Simulation summary

| Formula | Case | Method | Remark | Result |
|---|---|---|---|---|
| interface between hcp Re(0001) and fcc Ir(111) | bottom → top, ε$_{max}$ = 0.7%, close-packed rows ∥ | LAK + Landauer transport | the same calculation in r2SCAN missed its lab check; an idealized interface | resistance-area product 0.926 fΩ m²; 1 − T̄ for electrons incident from the lower Re (T̄ = mean transmission probability) 56.5 %; average reflection probability R for electrons incident from the upper Ir side 64.1 %; Landauer–Büttiker conductance per unit area 0.6512 ×10¹⁵ S/m² |
| junction of two fcc Rh(001) electrodes with 6.9 O atoms per nm² between them | bottom-up layer sequence, 0° between close-packed rows | r2SCAN + Landauer transport | this method missed its lab check on sharp joins of pure metals; an idealized interface; a lower structure may exist | resistance-area product 0.314 fΩ m²; average probability of electron reflection 42.7 %; Landauer–Büttiker conductance per unit area 1.357 ×10¹⁵ S/m² |